Simulation summary

Within PBEsol on rescaled r²SCAN geometries, I trapped at a vacancy of Al in AlRu in Pm-3m, No. 221 (I coordinated by 8 Ru and 6 Al) (remark: not checked against measurements; the lowest interstitial has a host atom off its site, which may take a high barrier to reach; the small cell strains the interstitial, raising its energy; the lone vacancy reconstructs, with one Ru atom moved from its own site to a site of Al) is found to have a binding energy Eb between the vacancy and the I interstitial (zero-point vibrations omitted, positive if binding is favourable) of 8.82 eV and an Eb(I–vacancy) for interstitial I (positive = bound, incl. r²SCAN ZPE) of 8.82 eV.
Within r²SCAN+rVV10 on rescaled r²SCAN geometries, I trapped at a vacancy of Al in Al3Ti in I4/mmm, No. 139 (lowest-energy Al site, I coordinated by 4 Ti and 8 Al) (remark: not checked against measurements; the lowest interstitial has a host atom off its site, which may take a high barrier to reach; a lower, broken-up form of the interstitial isn't counted; includes the vacancy's move to another kind of site) is found to have a binding energy Eb between the vacancy and the I interstitial (zero-point vibrations omitted, positive if binding is favourable) of 5.54 eV and an Eb(I–vacancy) for interstitial I (positive = bound, incl. r²SCAN ZPE) of 5.54 eV.
Within r²SCAN, I trapped at a vacancy of Ni in Al3Ni2 in P-3m1, No. 164 (I coordination: 4 Ni + 5 Al, one Al atom shifted from Al site to Ni site) (remark: not checked against measurements; the lowest interstitial has a host atom off its site, which may take a high barrier to reach; in the undisturbed crystal it would dissolve less, bind to vacancies much more strongly and perhaps move faster) is found to have a binding energy Eb between the vacancy and the I interstitial (zero-point vibrations omitted, positive if binding is favourable) of 1.34 eV and an interstitial I–vacancy binding energy including zero-point energy (positive = attractive) of 1.34 eV.